Simulation summary

* α-cristobalite SiO2(101) with 4.9 single silanols per nm², C atom (in C9H17N2O3Ti; bonded to H, O and 2 C; one of 2 alike) of the adsorbed product of the step O-Ti(C5H5)(NMe2)2* + O3 → O-Ti(NMe2)2(C5H5O3)* (earlier: TiCp(NMe2)3 binds at O-H and loses NMe2 as HNMe2), coverage 0.61 per nm²: PBEsol ΔSCF on r2SCAN+rVV10 geometries (remark: not checked against measurements; the product may have lower forms) core-level C 1s binding-energy shift (relative to C bonded to H, 2 C and Ti in gaseous TiCp(NMe2)3) 2.18 eV
* hydroxyl-covered monoclinic HfO2(-111) with OH densities of 2.3 nm⁻² (terminal) and 2.3 nm⁻² (bridging), C atom (bonded to 2 F, and to O and Hf of the surface) of intact adsorbed CF2, adsorbed at a surface density of 0.76 × 10¹⁴ per cm²: PBEsol ΔSCF on r2SCAN+rVV10 geometries (remark: not checked against measurements; at best metastable, as a reacted form is lower; a bond of the surface opens) C 1s binding energy shift relative to C bonded to 2 F in gas-phase CF2 -4.38 eV